{"formula": "bare Ir(111) surface", "case": "As atom (bonded to 3 Ir of the surface) of reacted AsH3 (split into As (on Ir) and 3 × H (on Ir)), surface coverage 0.98 nm⁻²", "xc": "r2SCAN+rVV10", "remark": "other products may be lower", "shortest bond length As-Ir (to the surface) [Å]": 2.41, "longest bond length As-Ir (to the surface) [Å]": 2.43, "height above the adsorbate-free surface's top heavy atom [Å]": 1.9}